r2SCAN run on HfZrSbAs [P-3m1] finished: length of lattice vector a = 3.918 angstrom, c-axis length = 13.26 angstrom
r2SCAN run on B2 TiZn [Pm-3m] finished: length of lattice vector a = 3.124 angstrom [observed: a = 3.146 Å (B2 (CsCl type))]
r2SCAN run on HgTl2PbBr4 [C2/m] finished: length of lattice vector a = 13.87 angstrom, unit-cell parameter b = 4.531 angstrom, c-axis length = 9.455 angstrom, mass density = 6.828 g/cm3, mean distance to the closest neighbouring atom = 3.132 angstrom, conventional unit cell angle β = 111.5 deg
r2SCAN run on Ni7PdPt8 [I4/mmm], dopant pair: middle finished: length of lattice vector a = 7.674 angstrom, c-axis length = 14.58 angstrom, minimum Pd–Pd separation = 3.662 angstrom
r2SCAN run on CaMgGe [P4/nmm], antimony incorporated on the germanium sublattice (Sb_Ge), 1 out of 8 finished: length of lattice vector a = 4.424 angstrom, c-axis length = 7.365 angstrom, average bond length at the dopant site (9 nearest neighbors) = 3.126 angstrom, lattice volume change on a per-atom basis = 1.820 %
r2SCAN+D3(BJ) run on ordered In0.75Ga0.25Se0.5S0.5 [Pm] finished: length of lattice vector a = 6.721 angstrom, unit-cell parameter b = 3.858 angstrom, c-axis length = 8.516 angstrom, conventional unit cell angle β = 104.9 deg
PBEsol run on AgSnCrSe3 [Cmcm] finished: length of lattice vector a = 3.720 angstrom, unit-cell parameter b = 14.43 angstrom, c-axis length = 10.13 angstrom, mass density = 6.299 g/cm3, mean distance to the closest neighbouring atom = 2.552 angstrom, shortest nearest-neighbor distance = 2.500 angstrom
r2SCAN run on ordered Cd0.2Hg0.2Zn0.6Te [R3m], bromine incorporated on the tellurium sublattice (Br_Te) (site 1 of 5), 1 out of 20 finished: length of lattice vector a = 4.470 angstrom, c-axis length = 54.63 angstrom, average bond length at the dopant site (4 nearest neighbors) = 2.848 angstrom, lattice volume change on a per-atom basis = 0.970 %
r2SCAN run on ordered In0.8Al0.2Sb [F222] finished: length of lattice vector a = 6.474 angstrom, unit-cell parameter b = 6.474 angstrom, c-axis length = 32.41 angstrom
r2SCAN run on BaCuN [P-1], O substituting for N (site 1 of 2), 1 in 12 finished: length of lattice vector a = 5.550 angstrom, unit-cell parameter b = 7.705 angstrom, c-axis length = 9.517 angstrom, average bond length at the dopant site (2 nearest neighbors) = 1.873 angstrom, lattice volume change on a per-atom basis = -0.441 %
r2SCAN run on Ti3Zn2Ga [C2/m], silicon incorporated on the gallium sublattice (Si_Ga), 1 out of 6 finished: length of lattice vector a = 3.992 angstrom, unit-cell parameter b = 11.97 angstrom, c-axis length = 3.817 angstrom, average bond length at the dopant site (12 nearest neighbors) = 2.771 angstrom, lattice volume change on a per-atom basis = -0.445 %
PBEsol run on SmCuPb [Cmc21] finished: length of lattice vector a = 4.646 angstrom, unit-cell parameter b = 8.042 angstrom, c-axis length = 7.491 angstrom, mass density = 9.994 g/cm3, mean distance to the closest neighbouring atom = 2.844 angstrom, average distance d_avg from Cu to the 10 nearest atoms = 3.114 angstrom
HSE06 run on CsH4AlO2F4 [C2/c] finished: length of lattice vector a = 11.54 angstrom, unit-cell parameter b = 6.722 angstrom, c-axis length = 8.909 angstrom
r2SCAN run on magnesium cyanamide [P63/mmc], indium incorporated on the magnesium sublattice (In_Mg), 1 out of 18 finished: length of lattice vector a = 3.284 angstrom, c-axis length = 9.448 angstrom, average bond length at the dopant site (6 nearest neighbors) = 2.347 angstrom, lattice volume change on a per-atom basis = 1.580 %
r2SCAN run on ordered Cd0.5Zn0.5S [I-4m2], indium incorporated on the zinc sublattice (In_Zn), 1 out of 8 finished: length of lattice vector a = 8.038 angstrom, c-axis length = 11.38 angstrom, average bond length at the dopant site (4 nearest neighbors) = 2.618 angstrom, lattice volume change on a per-atom basis = 2.580 %
PBEsol run on Fe6Co3Pt2Ni [P4mm], iridium incorporated on the cobalt sublattice (Ir_Co) (14-fold site), 8.33% Ir doping finished: length of lattice vector a = 2.704 angstrom, c-axis length = 19.52 angstrom, average bond length at the dopant site (14 nearest neighbors) = 2.632 angstrom, lattice volume change on a per-atom basis = 0.888 %